Simulation summary

| crystal | space group | system | method | remark | result |
|---|---|---|---|---|---|
| a-InGaZnO₄ | - | Zn atom (neighbours O at 1.95, 1.97 and 2.00 Å; H at 1.63 Å; nearest metal Ga at 2.83 Å; 1.63 Å from the defect) at an O vacancy holding two H (charge 0; as two H on metals; the missing O was bonded to 1 In, 1 Ga and 1 Zn; nearest metals Ga at 1.8 Å, Zn at 2.2 Å, In at 2.3 Å, Zn at 2.8 Å and Ga at 3.6 Å) | r²SCAN ΔSCF | not checked against measurements; a learned potential made the glass; includes a lasting rearrangement of the glass | ΔBE(Zn 2p) relative to the Zn mean in the defect-free film 0.20 eV |
| amorphous In-Ga-Zn-O (In:Ga:Zn = 1:1:2) | - | nearest metal to an H on metal at an O vacancy holding two H (charge +2) | LAK ΔSCF on r²SCAN geometries | not checked against measurements; a learned potential made the glass; without the cell's charged background, about 0.2 eV higher per unit of positive charge; some sites include a lasting rearrangement of the glass | mean Zn 2p core-level binding-energy shift over 4 Zn sites (relative to the Zn mean in the defect-free film) 0.35 eV; Zn 2p CLS (min. of 4 Zn sites, site BE minus average Zn BE in the defect-free film) -0.04 eV; highest zinc 2p binding-energy shift among the 4 sites occupied by zinc, with that element's mean in the defect-free film taken as zero 0.57 eV |
| diamond cubic Si | Fd-3m | Zn on Si's site next to interstitial O, charge 0, atom: Zn with 1 O at 2.05 Å and 2 Si at 2.27 Å, part of the defect | HSE06 ΔSCF on r²SCAN geometries | such values missed their lab check, which had only other elements; one k-point can split like atoms by about 0.3 eV | Zn 2p XPS chemical shift vs. Zn on the Si site (q = -2) 1.66 eV |
| amorphous In-Zn mixed oxide with a molar In-to-Zn ratio of 1:1 | - | Zn atom (neighbours O at 1.94, 1.97 and 2.11 Å; H at 1.77 and 1.79 Å; nearest metal In at 2.87 Å; 1.77 Å from the defect) at an O vacancy holding two H (charge 0; as two H on metals; the missing O was bonded to 3 In and 1 Zn; nearest metals Zn at 1.9 Å, In at 2.1 Å, In at 2.2 Å, In at 2.7 Å and Zn at 3.2 Å) | r²SCAN ΔSCF | not checked against measurements; a learned potential made the glass | ΔBE(Zn 2p) relative to the Zn mean in the defect-free film 0.01 eV |